PBEsol ΔSCF on r²SCAN+rVV10 geometries predicts that a surface Al atom (bonded to 3 O, and to Br of the adsorbate; 0.5 Å above the adsorbate-free surface's top heavy atom) beside reacted SiBr4 (split into Br3Si (on Al and O) and Br (on Al)) on clean α-Al$_2$O$_3$(0001) slab (θ = 0.73 nm⁻²) (remark: its lab check passed, but had no case like this; its calibration, in a metal, may not carry over; other products may be lower) has an E$_B$(Al 2p3/2) (adsorbate-free surface E$_{vac}$ = 0, calibrated to one experimental line) of 77.77 eV.